DFT results

* ScInN2 in C2/c: PBE density 6.332 g/cm³, mean distance to the nearest neighbour 2.264 Å, lattice constant a 11.32 Å, lattice constant b 6.516 Å, lattice constant c 5.653 Å, β of the conventional cell 109.1 °
* Be$_2$C in Fm$\bar{3}$m: PBEsol (remark: without LO-TO splitting) top optical phonon 708 cm-1
* ordered In$_{1.5}$Ga$_{0.5}$AsBi in P$\bar{4}$m2: PBEsol+D3 (remark: doubtful) shear modulus (Hill average) 16.57 GPa, Young's modulus (Hill average) 44.63 GPa, elastic constant C11 63.98 GPa, elastic constant C12 43.31 GPa, elastic constant C13 39.06 GPa, elastic constant C33 65.69 GPa
* In2Al5As7 in I-4m2: HSE06 calculated smallest direct gap 1.950 eV
* cubic BaTiO3 in Pm-3m: GW (G₀W₀@PBE) calculated smallest direct gap 3.157 eV; vs experiment: band gap 3.41 eV (thermal gap from high-temperature equilibrium conductivity (above 600 C), conductivity minimum vs PO2)
* GeSi7 in P-43m: TPSS volume 21 Å³/atom
* SnV$_3$O$_4$F$_6$ in Fm$\bar{3}$m: r²SCAN net moment 0.2 μB/atom
* Na$_2$AgI$_3$ in P$\bar{3}$m1, +0.8% equibiaxial strain in (0001): PBEsol lattice constant a 4.458 Å, lattice constant c 10.75 Å, density 4.798 g/cm³, mean distance to the nearest neighbour 3.107 Å, shortest distance from I to its first shell of neighbours 3.031 Å, longest distance from I to its first shell of neighbours 3.201 Å
* ScBN$_2$ in P3m1: MACE-MPA-0 (machine-learned potential) energy of formation -0.8 eV/atom
* GeSiO4 in Cmmm, +1% uniaxial strain along [100]: PBEsol mean electron mass 0.33 m_e
* GeNBr, nanosheet, in the unit cell of SnNBr: PBE mean distance to the nearest neighbour 2.305 Å, height between the outermost atoms 5.471 Å, mean distance from the Ge site to its 4 nearest neighbours 2.128 Å
* AlB$_3$N$_4$ in P$\bar{6}$m2, P = 4 GPa: GFN1-xTB (tight binding) volume 10 Å³/atom
* WGeSi in Pmc2$_1$: PBEsol energy of formation -0.2 eV/atom
* ordered In$_{0.25}$Ga$_{0.75}$Sb in R3m, P = 2 GPa: HSE06 calculated smallest direct gap 0.368 eV; vs experiment: In0.25Ga0.75Sb (alloy, F-43m) at ambient pressure: band gap 0.5 eV (polycrystal, 300 K, electrical and optical)
* Mg6ZnSe7 in R-3m: PW91 hole mass (harmonic mean over directions) 0.676 m_e
* SnWO$_5$ in Pm, P = 20 GPa: WC volume 12 Å³/atom
* GeNb3C3Sn in P3m1: r²SCAN density of states within about 0.2 eV of the Fermi level 0.443 states/eV per atom
* InGaAlN$_3$ in Cc: MACE-MPA-0 (machine-learned potential) shear modulus (Hill average) 86.24 GPa, Young's modulus (Hill average) 219.8 GPa, highest zone-centre vibration of the computed cell 682.5 cm⁻¹, energy relative to the Cm order with 71% unlike pairs 0.388 meV/atom, Poisson's ratio (Hill average) 0.274, Vickers hardness (empirical estimate) 13.02 GPa
* Mg$_3$FeB$_8$ in Cmmm, +1% equibiaxial strain in (001): PET-OMat-S (machine-learned potential) energy relative to the unstrained cell 2.139 meV/atom, mean in-plane stress, positive in tension 3.690 GPa
* TiSiO$_4$ in R$\bar{3}$m: PBE hole mass (harmonic mean over directions) 1.162 m_e
* HfSnS$_4$ in Cmmm: MACE-MPA-0 (machine-learned potential) volume 23 Å³/atom
* ordered Sn$_{0.125}$Si$_{0.875}$C in Pm: PET-OMAD-S (machine-learned potential) energy of formation -0.1 eV/atom
* Hf$_5$CN$_4$ in R$\bar{3}$m: rSCAN (remark: doubtful: it includes the strain energy of another functional's geometry) energy of formation -1.9 eV/atom
* Cr$_8$PdGe$_2$Sb$_4$ in I$\bar{4}$2m: PBE net moment 0.8 μB/atom